Simulation summary

Crystal & Space group & Case & Method & Density of states N(E) averaged over approximately EF ± 0.4 eV [states/eV per atom] \\
\hline
Mg-Zr-Al compound MgZr2Al & I4/mmm & neutral Mg vacancy (V_Mg), 32-atom host supercell & DFT (PBEsol) & 0.891 \\